Computed values

## B2 AlIr (Pm-3m), uniaxial strain ε = -2.25% along [001]
DFT-r2SCAN results
V/N: 13 Å³/atom

## IrLiSnZr (F-43m)
r2SCAN+D3(BJ) results
computed Eg: 1.8 eV

## Se6Sn2Ti (P-31m)
PBEsol+DMFT results
maximum long-time d-shell magnetic moment in the paramagnetic phase: 0.053 μ_B
maximum instantaneous local moment of a d shell: 1.414 μ_B
quasiparticle mass enhancement: 1.059

## NiPdSn4 (P4/mmm), at 2 gigapascals
HSEsol results
D(E) averaged from about 0.2 eV below to about 0.2 eV above EF: 0.313 states/eV per atom

## VNi2Al3 (P4/mmm)
DFT-PBEsol results
in-plane ρλ product: 13.57 10⁻¹⁶ Ω m²
ρ0 × λ (∥ c): 12.08 10⁻¹⁶ Ω m²
isotropic Poisson ratio (VRH): 0.294
longitudinal wave speed cL in a polycrystal: 6.982 km s⁻¹
transverse wave speed cT in a polycrystalline solid: 3.774 km s⁻¹
elastic-constant Debye temperature TD: 540.9 K

## CuSi2 (P4/mmm)
rVV10 results
V/N: 15 Å³/atom

## S4Te2Zr3 (P-3m1), (0001) in-plane biaxial strain of -1%
rVV10 results
remark: without LO-TO splitting
maximum zone-center phonon frequency (no LO-TO splitting): 313 cm⁻¹

## BaBiO6Ta (P312)
r2SCAN+D3(BJ)-ATM results
remark: without LO-TO splitting
maximum zone-center phonon frequency (no LO-TO splitting): 712 cm⁻¹

## AlNi6Zr (P4/mmm), (110) in-plane biaxial strain of +1.5%
DFT-r2SCAN results
D(E) averaged from about 0.2 eV below to about 0.2 eV above EF: 0.728 states/eV per atom
strain energy per atom: 5.716 meV/atom
mean in-plane stress (negative in compression): 4.968 GPa

## rocksalt sodium fluoride, (111) in-plane biaxial strain of +3%, no out-of-plane cell relaxation
DFT-HSE06 results
computed Eg: 8.2 eV
lab value: unstrained NaF (NaCl structure, Fm-3m): band gap 11.6 eV

## SnGe2S5Te (P1)
rVV10 results
V/N: 23 Å³/atom

## C2SiZr (P6_3mc)
DFT-PBEsol results
elastic-constant Debye temperature TD: 445.9 K

## HfO6Sc2Sr (R-3)
DFT-r2SCAN results
remark: without LO-TO splitting
maximum zone-center phonon frequency (no LO-TO splitting): 635 cm⁻¹

## GaSSeTl (P6_3mc)
TPSSh results
remark: doubtful
computed Eg: 0.3 eV

## As2O6Pb (P-31m), at the lattice parameters of CdAs2O6
DFT-HSE06 results
computed minimum direct energy gap: 3.594 eV

## ZrCl4 (I-42m), at 2 GPa
AK13 results
computed minimum direct energy gap: 4.835 eV

## cooperite (platinum monosulfide), -1.5% axial strain along [100] at fixed cross-section
BEEF-vdW results
strain energy per atom: 2.665 meV/atom
longitudinal stress in uniaxial tension (+) or compression (−): -2.891 GPa

## CGe3Pb2 (Cm), at 6 gigapascals
DFT-PBEsol results
remark: without LO-TO splitting
maximum zone-center phonon frequency (no LO-TO splitting): 651 cm⁻¹

## GaBP2 (P3m1)
M06-SX results
computed Eg: 1.1 eV

## HfW2O8 (P-3m1), +1.6% biaxial strain in the (0001) plane, other dimensions held
r2SCAN+D3(BJ) results
lowest optical phonon frequency at Γ (imaginary shown as negative): 54.05 cm⁻¹

## ordered Ge0.25Si0.75 (P-4m2), at 6 gigapascals
HSE03 results
computed Eg: 0.7 eV

## MoCuAl (Fmmm), on the lattice of RuCuAl
DFT-PBEsol results
D(E) averaged from about 0.2 eV below to about 0.2 eV above EF: 0.502 states/eV per atom
isotropically averaged Drude plasma energy: 3.927 eV
orientationally averaged ρλ figure of merit: 14.64 10⁻¹⁶ Ω m²

## GaN6Sc2Y3 (Cmmm), at the lattice parameters of Y3Sc2InN6
B3PW91 results
computed minimum direct energy gap: 1.552 eV

## molybdenum triboride (R-3m)
r2SCAN+SOC results
V/N: 9 Å³/atom